Computed values

- ordered Sn₀.₅Si₁.₅GeC in No. 156, neutral vacant tin site (site 2 of 2), 48-atom supercell, referenced to the pure elements: PET-OMat-S (machine-learned potential) E_f 0.78 eV
- Ni₂CoVSi₅ in No. 44, (100) slab, 7.6 Å slab: r²SCAN workfunction 4.75 eV
- SrIrZn2 in P63/mmc, Al substituting for Zn, 1 in 16: r²SCAN substitution energy -0.76 eV
- W₃V₁₃ in No. 38, titanium dopant on a tungsten site (next to 12 V and 2 W), 1 of 6 replaced: r²SCAN unit-cell parameter a 6.053 Å, cell parameter along the b axis 8.500 Å, unit-cell parameter c 8.570 Å, ⟨d⟩ from the doped site to its 14 NNs 2.801 Å, change in average atomic volume 0.103 %
- anticotunnite lithia, (010) slab, 7.7 Å slab: PBEsol E_vac − E_CBM 1.23 eV
- RbTlS in C2/m, neutral Rb vacancy, 36-atom cell: vdW-DF3-opt2 calculated maximum bandgap in the neighbourhood of the Fermi energy 1.480 eV, calculated energy gap between occupied and unoccupied states 0.000 eV
- Y₈C₃Se₄O in No. 166, neutral vacant selenium site (site 2 of 2), 32 atoms per supercell: r²SCAN average outward displacement of the defect's nearest neighbors -0.022 Å, greatest distance moved by any host atom 0.044 Å
- Ni₄Fe₃ in No. 71: EAM (force field) bulk modulus B 251 GPa
- W₅V₄ in No. 12, (001) slab, 19.5 Å slab: MACE-MPA-0 (machine-learned potential) E_surf 3.82 J/m2
- VScSb, film with its surfaces parallel to the (001) planes, approximately 13 Å thick, indexed in the ordered unit cell, with Hf on the outermost Sc sites: PBEsol+DMFT calculated VBM–CBM gap 0.00 eV
- Zr5ZnSb3 in P63/mcm, neutral Zr vacancy (8-fold site), 36-atom cell, from the pure elements: rMS-RPBEl (remark: doubtful: it includes the strain energy of another functional's geometry) E_f 1.95 eV
- Bi₂SnHg in No. 225, aluminum dopant on a tin site, 1 of 8 replaced: r2SCAN+SOC N(E) within ~0.4 eV of EF 0.593 states/eV per atom